DFT results

1. InTaS2 (indium tantalum sulfide) (#187): isotropic Eliashberg theory in PBEsol superconducting transition temperature from isotropic Eliashberg theory 0.4 K